DFT results

clean W(110), ordered monolayer of the phosphonic acid C7H9O3P (R-PO(OH)2 → RPO3H* + ½ H2, R = benzyl), areal density 4.04 nm⁻², 2-molecule supercell | rev-vdW-DF2 | mean number of bonds to the surface: 2.5 per molecule | mean bond length from the molecule's O to the surface's W: 2.22 Å
uncoated GaN(101̄0) substrate, ordered monolayer of the carboxylic acid C8H8O2 (R-COOH → RCOO* + H*, R = benzyl, H* on a surface anion), areal density 3.04 nm⁻², 1-molecule supercell | rev-vdW-DF2 | mean number of bonds to the surface: 2 per molecule | mean bond length from the molecule's O to the surface's Ga: 1.98 Å
bare tetragonal SrTiO3(001), TiO2-ended, ordered monolayer of the carboxylic acid C7H6O2 (R-COOH → RCOO* + H*, R = phenyl, H* on a surface anion), areal density 4.95 nm⁻², 3-molecule supercell | rev-vdW-DF2 | mean number of bonds to the surface: 1.33 per molecule | mean bond length from the molecule's O to the surface's Ti: 1.99 Å
(0001) face of α-quartz (SiO₂) carrying 9.7 geminal silanol groups per square nanometre, ordered monolayer of the aminosilane C11H19NSi (O-H* + R-SiMe2(NMe2) → O-SiMe2R* + HNMe2, R = benzyl), areal density 2.44 nm⁻², 2-molecule supercell | rev-vdW-DF2 | mean number of bonds to the surface: 1 per molecule | mean bond length from the molecule's Si to the surface's O: 1.71 Å
clean Au(111), ordered monolayer of the sulfonic acid C6H6O3S (R-SO3H → RSO3* + ½ H2, R = phenyl), areal density 4.58 nm⁻², 2-molecule supercell | rev-vdW-DF2 (remark: without the herringbone reconstruction) | mean number of bonds to the surface: 3 per molecule | mean bond length from the molecule's O to the surface's Au: 2.37 Å
clean monoclinic HfO₂(001), ordered monolayer of the phosphonic acid C7H9O3P (R-PO(OH)2 → RPO3H* + H*, R = benzyl, H* on a surface anion), areal density 2.53 nm⁻², 2-molecule supercell | rev-vdW-DF2 (remark: protons moved, so the layer isn't quite the equation's product; includes a rearrangement of the surface) | mean number of bonds to the surface: 4 per molecule | mean bond length from the molecule's O to the surface's Hf: 2.25 Å
clean Ta-terminated θ-TaN(0001), ordered monolayer of the phosphonic acid C6H7O3P (R-PO(OH)2 → RPO3H* + ½ H2, R = phenyl), areal density 4.48 nm⁻², 2-molecule supercell | rev-vdW-DF2 (remark: a packing with broken molecules is lower, so the layer may not last) | mean number of bonds to the surface: 3 per molecule | mean bond length from the molecule's O to the surface's Ta: 2.23 Å
clean Ru(0001), ordered monolayer of the thiol C6H6S (R-SH → RS* + ½ H2, R = phenyl), areal density 3.97 nm⁻², 2-molecule supercell | rev-vdW-DF2 (remark: a ring has leant over, and binds through its carbons) | mean number of bonds to the surface: 5.5 per molecule | mean bond length from the molecule's C to the surface's Ru: 2.42 Å
bare MgO(100), ordered monolayer of the amine C6H7N (R-NH2 → RNH2*, R = phenyl), 4.55 molecules per nm², 2 per cell | rev-vdW-DF2 (remark: not every molecule is bonded to the surface) | mean number of bonds to the surface: 0.5 per molecule | bond length from the molecule's N to the surface's Mg: 2.39 Å